First-principles data

## tetragonal iron(II) sulfide (P4/nmm), -2% strain applied along the [100] axis
r²SCAN-L results
DOS near EF (about ±0.2 eV): 0.493 states/eV per atom
mean Fermi speed: 3.269 10⁵ m/s

## monoclinic TaVGe4 (C2/m)
r2SCAN results
DOS near EF (about ±0.2 eV): 0.337 states/eV per atom

## cubic Fe3Mn (Pm-3m)
r2SCAN results
DOS near EF (about ±0.2 eV): 0.631 states/eV per atom
mean Fermi speed: 4.196 10⁵ m/s
spin polarization near EF: -53.33 %
max. atomic spin moment ms: 3.615 Bohr magnetons

## orthorhombic Al4Ni3Ag (Cmmm)
PBEsol results
DOS near EF (about ±0.2 eV): 0.328 states/eV per atom
GH: 58.56 GPa
modulus of elasticity (Hill average): 156.0 GPa
Poisson's ratio νH in the Hill approximation: 0.332
polycrystalline longitudinal sound velocity: 6.038 km/s
polycrystalline transverse sound velocity: 3.026 km/s

## HfRhPtGa (I-4m2)
vdW-DF3-opt1 results
DOS near EF (about ±0.2 eV): 0.254 states/eV per atom
mean Fermi speed: 3.102 10⁵ m/s

## rhombohedral NiPtPdSi3 (R3m)
r2SCAN results
DOS near EF (about ±0.2 eV): 0.333 states/eV per atom

## trigonal TiHf2Te6 (P-3m1)
HSE06+D3(BJ) results
DOS near EF (about ±0.2 eV): 0.256 states/eV per atom

## HgBe3Se3Te (P3m1)
HSE06 results
DOS near EF (about ±0.2 eV): 0.243 states/eV per atom

## cubic Hf4C3N (Pm-3m)
r2SCAN results
DOS near EF (about ±0.2 eV): 0.165 states/eV per atom

## monoclinic CrTa5 (C2/m), -1% strain applied along the [001] axis
TM results
DOS near EF (about ±0.2 eV): 1.204 states/eV per atom

## AlB2-type yttrium disilicide, strained +2.4% in shear between [0001] and [1-100]
vdW-DF-cx results
DOS near EF (about ±0.2 eV): 0.577 states/eV per atom
mean Fermi speed: 6.953 10⁵ m/s
strain energy per atom: 1.515 meV atom⁻¹
shear component of the stress tensor: 1.148 GPa

## HfPt2Ga (P63/mmc)
HSE06 results
DOS near EF (about ±0.2 eV): 0.291 states/eV per atom
GH: 75.63 GPa
modulus of elasticity (Hill average): 201.4 GPa
elastic stiffness constant C11: 314.4 GPa
elastic stiffness constant C12: 166.2 GPa
elastic stiffness constant C13: 124.3 GPa

## trigonal Ti2VSiC4 (P3m1), -1.5% strain applied along the [11-20] axis
HSE06 results
DOS near EF (about ±0.2 eV): 0.200 states/eV per atom
strain energy per atom: 2.245 meV atom⁻¹
uniaxial stress σ (positive in tension): -4.101 GPa

## InB3As4 (R3m), at 10 GPa
HSE12 results
DOS near EF (about ±0.2 eV): 0.123 states/eV per atom

## BaMnRhP2 (I-4m2)
PBEsol results
DOS near EF (about ±0.2 eV): 0.510 states/eV per atom
GH: 54.63 GPa
modulus of elasticity (Hill average): 137.4 GPa
elastic stiffness constant C11: 196.8 GPa
elastic stiffness constant C12: 75.73 GPa
elastic stiffness constant C13: 59.35 GPa

## cubic AgTi3 (Pm-3n), (001) biaxial strain, ε = -3%
WC results
DOS near EF (about ±0.2 eV): 1.233 states/eV per atom

## cubic VW3 (Fm-3m)
HSE06 results
DOS near EF (about ±0.2 eV): 0.315 states/eV per atom
mean Fermi speed: 8.499 10⁵ m/s

## PtAu2 (C2/m), -2.4% uniaxial strain along [100]
PBEsol results
DOS near EF (about ±0.2 eV): 0.569 states/eV per atom
uniaxial stress σ (positive in tension): -0.925 GPa

## tetragonal Al4InCuY (P4/mmm)
MS-B86bl results
DOS near EF (about ±0.2 eV): 0.379 states/eV per atom

## orthorhombic Pd2Ta (Immm)
SCAN+rVV10 results
DOS near EF (about ±0.2 eV): 0.553 states/eV per atom
mean Fermi speed: 5.367 10⁵ m/s

## hexagonal SnTiCu (P6_3mc)
r²SCAN-L results
DOS near EF (about ±0.2 eV): 0.577 states/eV per atom

## cubic Cr7Ge (Pm-3), (001) biaxial strain, ε = -1%
PBEsol results
DOS near EF (about ±0.2 eV): 0.902 states/eV per atom
strain energy per atom: 4.063 meV atom⁻¹
average in-plane normal stress (+ tensile, − compressive): -5.751 GPa

## cubic GaIn3 (Pm-3m), at the lattice parameters of Mg3Ga
WC results
DOS near EF (about ±0.2 eV): 0.443 states/eV per atom
mean Fermi speed: 11.74 10⁵ m/s

## tetragonal SnLa2CaO (P4/mmm)
r²SCAN+rVV10 results
DOS near EF (about ±0.2 eV): 0.816 states/eV per atom